Q: What does r²SCAN+rVV10 give for anion-doped polar o-ZrO2 with 3.12% of the anion sites occupied by N and 1.56% of the O sites vacant as charge compensation ((111) film at +2% biaxial strain, Zr32O61N2 cell, uniform polarization reversal with the polar and spacer layers swapping roles)?
A: The mean anion displacement relative to the cations is 0.498 Å and the Z* of an anion averaged over its travel is -1.99 e.

Q: What does PBE0-D3(BJ) on r²SCAN+rVV10 geometries give for one He atom in amorphous Si40O70 (SiOₓ, x = 1.75) (at one cell's bottleneck, in a ring of 8 Si and 8 O atoms, centred 2.39 Å from the nearest atom of the undisturbed glass, closest contact He to O 2.48 Å) (remark: not checked against measurements; the glass is a bond-switching model)?
A: The activation energy for permeation, from the gas phase to the top of the easiest path through the glass is 0.05 eV and the diffusion energy barrier ΔE_diff (top of the easiest pathway through the glass, with the lowest-energy site as zero) is 0.11 eV.

Q: What does r2SCAN give for an O atom (bonded to 1 In and 2 Ga; to 1 In and 3 Ga without the defect; 2.12 Å from the defect) at an O vacancy (charge +2; the missing O was bonded to 2 In and 1 Ga; nearest metals In at 1.9 Å, In at 2.3 Å, Ga at 2.6 Å, Ga at 3.1 Å and In at 3.2 Å) in a-InGaO (In:Ga = 1:1) (remark: such values missed their lab check; a learned potential made the glass)?
A: The NQCC C_Q for ¹⁷O is 5.25 MHz and the quadrupolar asymmetry parameter η_Q is 0.32.

Task: estimate the LAK on r²SCAN geometries result for a Zn atom (bonded to 6 O; 3.85 Å from the defect) at an O vacancy (charge +2; the missing O was bonded to 2 Ga and 2 Zn; nearest metals Ga at 1.9 Å, Zn at 2.2 Å, Zn at 2.3 Å, Ga at 3.3 Å and Zn at 3.6 Å) in a-GaZnO (Ga:Zn = 1:1) (remark: such values missed their lab check; a learned potential made the glass; includes a lasting rearrangement of the glass).
Answer: nuclear quadrupole coupling constant C_Q of ⁶⁷Zn 13.0 MHz

Task: estimate the rev-vdW-DF2 result for Lu on W's site in free-standing monolayer 2H-WS2 (remark: a lower bound, as the guest's own compounds aren't counted; not checked against measurements).
Answer: formation energy E_f of the neutral defect in the W-rich limit, relative to hcp Lu 0.67 eV and formation energy E_f of the neutral defect in the S-rich limit, relative to hcp Lu -1.82 eV

Task: estimate the HSE06 on r²SCAN geometries result for a Zn atom (bonded to 4 O; 3.56 Å from the defect) at an O vacancy holding one H (charge -1; as H on metal; the missing O was bonded to 2 In and 1 Ga; nearest metals Ga at 1.7 Å, In at 1.8 Å, In at 2.2 Å, Ga at 3.1 Å and Ga at 3.4 Å) in amorphous In-Ga-Zn-O (In:Ga:Zn = 3:2:1) (remark: such values missed their lab check; a learned potential made the glass; it may ionize in a larger cell; metals trap two of the electrons, and in HSE06 such forms are almost never as stable as charge +1).
Answer: nuclear quadrupole coupling constant C_Q of ⁶⁷Zn 24.9 MHz

Task: estimate the rev-vdW-DF2 result for a bilayer of SnSSe (Se-Sn-S from the bottom) on HfSe2 sliding from AbC AbC to AbC BcA stacking (sites lettered from the bottom, anions in capitals, strained to a common lattice) (remark: not checked against measurements).
Answer: lattice constant 3.746 Å, change in electrostatic potential difference across the slab (vacuum above minus vacuum below) -66.2 mV and switchable P_2D (half the absolute change in vertical dipole per area) 0.293 pC/m

Q: What does r2SCAN give for Br_S-doped wurtzite CdS (P63mc, 2.78% of S sites, 5.5×10²⁰ cm⁻³) (periodic array of neutral dopants, at the undoped r2SCAN+rVV10 lattice, no spin-orbit coupling) (remark: the same calculation in HSE06 missed its lab check)?
A: The computed host band gap change from the same number of free electrons alone (jellium countercharge, no dopant atoms) is -0.016 eV, the shift of the absorption edge to higher energy in the dopant-free host with the same number of extra electrons in jellium is 1.077 eV, the optical mass m_opt with the donors replaced by host atoms and jellium at the same free-electron count is 0.375 m_e and the Drude plasma frequency of the pristine host with the same electron concentration and a uniform compensating background is 1.43 eV.

Task: estimate the r2SCAN result for Co diffusion along the Σ13 (320)[001] symmetric tilt grain boundary in fcc Cu (remark: this method missed its lab check; may depend on the cell's width).
Answer: E_a along [2-30], with any defect formation energy included 0.91 eV, activation energy in the easiest direction minus the bulk value -1.17 eV and ΔQ + E_seg for the direction of lowest activation energy, with ΔQ = Q_gb − Q_bulk -1.18 eV

Task: estimate the rev-vdW-DF2 result for the elementary step CH3CH2I* → C2H5* + I* on the Ru(0001) surface precovered by 3.1 Me-amd nm⁻² (1.59 nm² cell, Me-amd: N,N'-dimethylacetamidinate) (remark: this method missed its lab check on clean surfaces' barriers; the clean surface's cell may differ in width).
Answer: ΔE_a,app (covered − clean), with gas-phase reference states 1.02 eV

Q: What does HSE06 give for the (Li_{Ga} + Al_{Ga}) complex in beta-Ga2O3 (charge 0, spin 1, on the Ga site with 4 O at a mean 1.84 Å and the Ga site with 6 O at a mean 2.00 Å, about C1 symmetry, nucleus: Ga with 4 O at 1.81 to 1.90 Å, 4.69 Å from the atom with the most spin) (remark: the isotropic part lacks core polarization)?
A: The isotropic hyperfine parameter a(⁶⁹Ga) is -40.0 MHz and the ⁶⁹Ga anisotropic hyperfine parameter b (A∥ = a + 2b) is 0.67 MHz.

Task: estimate the r²SCAN+rVV10 result for SnO [P4/nmm] (litharge structure, in tension along [001], other stresses relaxed).
Answer: deformation energy ΔE at 13.8% strain in tension 20.1 meV/atom, deformation energy ΔE at 15% strain in tension 22.7 meV/atom, deformation energy ΔE at 17.5% strain in tension 27.9 meV/atom and deformation energy ΔE at 20% strain in tension 33.0 meV/atom

Q: What does optB86b-vdW on r²SCAN geometries give for dissolved Cr in Mo3Si [Pm-3n] (rich limits set by the pure elements or spontaneous vacancies, ignoring other compounds) (remark: the same calculation in r2SCAN missed its lab check)?
A: The Mo-rich equilibrium activation enthalpy of diffusion via V_Mo, with its most stable site as the zero of energy is 4.70 eV and the equilibrium activation energy Q for diffusion via Mo vacancies in the Si-rich limit, measured from its lowest-energy site is 4.29 eV.

Task: estimate the PBEsol on HSE06 geometries result for an O vacancy with added N (charge -1; 1.0 Å into the amorphous HfO2 from the interface; nearest its centre are N at 0.0 Å, Hf at 2.0 Å and Hf at 2.0 Å) in a stack of amorphous HfO2 on an amorphous InGa3Zn2O8 substrate (remark: atoms' shifts narrowly missed their lab check; one small model of the interface).
Answer: defect-induced Hf 4f core-level binding energy shift (initial-state approximation, mean of 2 atoms at 2.0 Å from the defect centre) -0.59 eV, initial-state contribution to the defect-induced Hf 4f binding-energy shift of an atom 2.1 Å from the defect's center -0.60 eV, initial-state contribution to the defect-induced O 1s binding-energy shift of an atom 2.6 Å from the defect's center -0.26 eV, defect-induced O 1s core-level binding energy shift (initial-state approximation, mean of 3 atoms at 2.9 Å from the defect centre) -0.29 eV, change in O 1s binding energy on introducing the defect (initial-state model, single atom, lower in value of 2 kinds of site 3.1 Å from the defect centre) -0.25 eV and initial-state ΔBE(O 1s) due to the defect (single atom, higher ΔBE of 2 site types 3.1 Å from defect center) -0.17 eV

Task: estimate the r2SCAN result for an In atom (bonded to 6 O; 3.68 Å from the defect) at an O vacancy (charge 0; the missing O was bonded to 1 In, 1 Ga and 2 Zn; nearest metals Ga at 1.6 Å, In at 1.6 Å, Zn at 2.7 Å, Zn at 2.9 Å and Ga at 3.1 Å) in amorphous In-Ga-Zn oxide (In:Ga:Zn = 1:1:2) (remark: such values missed their lab check, which had only other elements; a learned potential made the glass).
Answer: quadrupole coupling constant C_Q of ¹¹⁵In -170 MHz and quadrupolar asymmetry parameter η_Q 0.78

Task: estimate the HSE06 result for N on O's site near the interface of amorphous Al2O3 on amorphous In3GaZn2O8 (6.9 Å into the amorphous In3GaZn2O8 from interface 1, at a site bonded to 1 Ga + 1 In + 2 Zn) (remark: one site in one model; a metastable level; the glass itself may hold the carrier; includes a wider rearrangement of the stack; not converged with the cell's size; this method missed its lab check).
Answer: E_t − E_v (+2/+1), a-Al2O3 1.82 eV, E_C − E_t (+2/+1, a-Al2O3) 3.62 eV, E_t − E_v (+1/0), a-In3GaZn2O8 2.16 eV, E_C − E_t (+1/0, a-In3GaZn2O8) 0.10 eV, E_t − E_v (+1/0), a-Al2O3 2.04 eV and E_C − E_t (+1/0, a-Al2O3) 3.40 eV

Q: What does r2SCAN give for a Zn atom (bonded to 4 O; 2.31 Å from the defect) at interstitial H (charge +1; as a hydroxyl; nearest metals Zn at 2.3 Å, Zn at 2.3 Å, Zn at 2.6 Å, Zn at 2.6 Å and Zn at 2.7 Å) in amorphous In-Zn oxide (In:Zn = 1:5) (remark: such values missed their lab check; a learned potential made the glass; the sign means little, as η is near 1)?
A: The nuclear quadrupole coupling constant C_Q of ⁶⁷Zn is 13.2 MHz and the quadrupolar asymmetry parameter η_Q is 0.96.

Task: estimate the r2SCAN result for F in place of O in a stack of (001) monoclinic HfO2 between (111) TiN electrodes (8.4 Å from the electrode's outer plane at interface 1, in the monoclinic HfO2, at a site bonded to 3 Hf, 6.3×10¹³ per cm²) (remark: one site in one model).
Answer: number of electrons the electrode gains from the defect, from Bader analysis 0.01, shortest bond length of the F atom, to Hf 2.160 Å and Bader charge of the F atom -0.81 e

Task: estimate the r2SCAN result for P-site N at the 30° In-core Shockley partial in InP [F-43m] (Burgers vector 1/6⟨112⟩, line along ⟨110⟩, glide plane (111), core structure: glide set, with its core atoms paired along the line, one defect per 16.7 Å of line).
Answer: d_NN(N), bulk, q = 0 2.25 Å, Löwdin charge of N in the bulk, charge state 0 -0.81 e and relaxation volume in the bulk, charge state 0 -25.2 Å³

Q: What does r²SCAN-D4/SMD//B3LYP-D4 give for the aqueous cleavage of the Si-O bond of Si(CH=CH2)(CH3)2-OSiH3 (a cluster model of a silylated oxide or low-k film) by OH⁻ (3 further explicit waters, etchant at 1 mol/L, associative path) (remark: this method missed its lab check; the change with temperature is unreliable)?
A: The log10 of the Eyring rate constant per bond (s⁻¹) at 80 °C and 1 M etchant is 2.0.

Task: estimate the harmonic transition-state theory on optB88-vdW//rev-vdW-DF2 result for the reaction Ru(CO)4* → Ru(CO)3* + CO* on Ru/Si-terminated CsCl-type RuSi(110) precovered with 5.1 Cl per nm² (0.97 nm² cell) (remark: the same calculation in rev-vdW-DF2 missed its lab check on clean surfaces' barriers; the barrier may be too high, as the path starts above the reactants' lowest state; the saddle has no imaginary mode on a rigid slab; the layer rearranges into a higher form than its reference, and a lower one may exist; may be too fast, as any rise to the separated fragments isn't counted).
Answer: decadic logarithm of the reactive sticking coefficient at 300 °C in the absence of blocking by the layer 0.0

Task: estimate the r²SCAN+rVV10 result for the etch step *TaF + *F → TaF2(g) (the Ta is an adatom, and takes F from the terrace) on Ta(110) with 0.8 F per nm² on its terrace (1.23 nm² cell).
Answer: Bader charge on the reacting F atom in the transition state -0.77 e

Q: What does LAK with a full core hole on r²SCAN geometries give for an O atom (of a hydroxyl; neighbours Zn at 2.05 Å (which has 4 O), In at 2.21 Å (6 O), Zn at 2.30 Å (5 O); H at 0.996 Å; 1.0 Å from the defect) at interstitial H (charge +1; as a hydroxyl; nearest metals Zn at 2.4 Å, In at 2.7 Å, In at 2.7 Å, Zn at 2.8 Å and In at 2.9 Å) in a-InZnO (In:Zn = 2:1) (1 eV broadening, energy scale calibrated to ZnO's measured peak) (remark: such values missed their lab check; a learned potential made the glass; includes a lasting rearrangement of the glass)?
A: The O K-edge XANES onset energy at σ = 0.25 Mb is 533.62 eV, the O K-edge XAS centroid (528–548 eV) is 539.16 eV, the position of the 1st of 2 absorption peaks at the O K edge is 536.1 eV and the O K-edge NEXAFS peak energy (2nd peak out of 2) is 538.9 eV.

Q: What does r2SCAN give for the 60 Zn atoms in amorphous Ga-Zn oxide (Ga:Zn = 1:5) (defect-free, quenched sample 6) (remark: such values missed their lab check; a learned potential made the glass)?
A: The absolute zinc-67 quadrupolar coupling C_Q averaged over all zinc atoms is 21.1 MHz, the mean absolute ⁶⁷Zn C_Q of the 55 ZnO4 sites is 21.4 MHz and the mean absolute ⁶⁷Zn C_Q of the 5 ZnO5 sites is 18.7 MHz.